DFT results

Within r²SCAN, the (110) face of NiNb (P4/mmm, #123) (film thickness 7.6 Å) is found to have a nearest-neighbor distance averaged over all atoms of 2.591 Å, a vertical distance between the film's topmost and bottommost nuclei of 5.816 Å and a minimum atomic pair distance r_min of 2.554 Å.
The (010) face of RuTiSi (Pnma, #62) (film thickness 7.9 Å) was studied in r²SCAN, where its nearest-neighbor distance averaged over all atoms equals 2.448 Å, its vertical distance between the film's topmost and bottommost nuclei equals 6.303 Å and its minimum atomic pair distance r_min equals 2.363 Å.
The (010) face of NiPdSr2As4 (Amm2, #38) (film thickness 11.1 Å) was studied in r²SCAN, where its nearest-neighbor distance averaged over all atoms equals 2.606 Å, its vertical distance between the film's topmost and bottommost nuclei equals 9.219 Å and its minimum atomic pair distance r_min equals 2.322 Å.
The (110) surface of Pt3Ag2 (I4/mmm) (7.8 Å film) was studied in r²SCAN, where its nearest-neighbor distance averaged over all atoms equals 2.752 Å, its vertical distance between the film's topmost and bottommost nuclei equals 6.209 Å and its minimum atomic pair distance r_min equals 2.678 Å.
A (0001) film of Ti2W3 (about 9 Å thick ({111} on the underlying cubic axes), with Ta for the outermost Ti) was studied in GGA-PBEsol, where its nearest-neighbor distance averaged over all atoms equals 2.624 Å, its geometric thickness (center to center of the outermost atoms) equals 7.854 Å and its minimum distance d_min from a substitution site to any atom in the rest of the slab equals 2.605 Å.
The (001) face of Pt3CoFe2 (P2/m, #10) (film thickness 13.0 Å) was studied in r²SCAN, where its nearest-neighbor distance averaged over all atoms equals 2.624 Å, its vertical distance between the film's topmost and bottommost nuclei equals 10.92 Å and its minimum atomic pair distance r_min equals 2.612 Å.
The (11-20) face of GaNiTi4N2 (P-6m2, #187) (film thickness 5.9 Å) was studied in r²SCAN, where its nearest-neighbor distance averaged over all atoms equals 2.118 Å, its vertical distance between the film's topmost and bottommost nuclei equals 4.406 Å and its minimum atomic pair distance r_min equals 1.928 Å.
Within GGA-PBEsol, a 2D sheet of U4O8Br3Cl is found to have a nearest-neighbor distance averaged over all atoms of 2.287 Å, a geometric thickness (center to center of the outermost atoms) of 7.442 Å, an a-axis length of 7.912 Å, a cell parameter along the b axis of 8.222 Å, a mean separation ⟨d⟩ between bromine and its 3 closest neighbors of 2.950 Å and a mean separation ⟨d⟩ between chlorine and its 3 closest neighbors of 2.804 Å.
Within GGA-PBEsol, the (10-10) face of Y3PBi2 (P-3m1, #164) (film thickness 3.6 Å) is found to have a nearest-neighbor distance averaged over all atoms of 2.858 Å, a vertical distance between the film's topmost and bottommost nuclei of 3.950 Å and a minimum atomic pair distance r_min of 2.738 Å.
Within r²SCAN+D3(BJ), a 2D sheet of Bi2ZnF12 (P-1, #2) (number of layers: 1) is found to have a nearest-neighbor distance averaged over all atoms of 1.988 Å, a geometric thickness (center to center of the outermost atoms) of 7.661 Å, an a-axis length of 5.016 Å and a cell parameter along the b axis of 5.486 Å.
Within r²SCAN, the (10-10) face of Zn3AuMg4 (R-3m, #166) (film thickness 6.6 Å) is found to have a nearest-neighbor distance averaged over all atoms of 2.735 Å, a vertical distance between the film's topmost and bottommost nuclei of 5.692 Å and a minimum atomic pair distance r_min of 2.612 Å.
A 2D sheet of MoFeO4Cl (P4/nmm, #129) (2 ML) was studied in r²SCAN+rVV10 (remark: not the ground state), where its nearest-neighbor distance averaged over all atoms equals 1.850 Å, its geometric thickness (center to center of the outermost atoms) equals 12.76 Å and its mean interlayer distance equals 5.386 Å.
Within HSE, the (110) surface of Ga2SiS (I-42d) (9.8 Å film) is found to have a nearest-neighbor distance averaged over all atoms of 2.380 Å, a vertical distance between the film's topmost and bottommost nuclei of 8.731 Å and a minimum atomic pair distance r_min of 2.344 Å.
The (110) surface of HfZrMoZn (F-43m) (4.7 Å film) was studied in r²SCAN, where its nearest-neighbor distance averaged over all atoms equals 2.673 Å, its vertical distance between the film's topmost and bottommost nuclei equals 2.437 Å and its minimum atomic pair distance r_min equals 2.632 Å.
Within r²SCAN, the (100) face of WV2Si2 (P4/mbm, #127) (film thickness 9.7 Å) is found to have a nearest-neighbor distance averaged over all atoms of 2.430 Å, a vertical distance between the film's topmost and bottommost nuclei of 8.368 Å and a minimum atomic pair distance r_min of 2.356 Å.
Within r²SCAN, the (100) face of Zn2Pd2Ca (I4/mmm, #139) (film thickness 8.2 Å) is found to have a nearest-neighbor distance averaged over all atoms of 2.602 Å, a vertical distance between the film's topmost and bottommost nuclei of 6.470 Å and a minimum atomic pair distance r_min of 2.464 Å.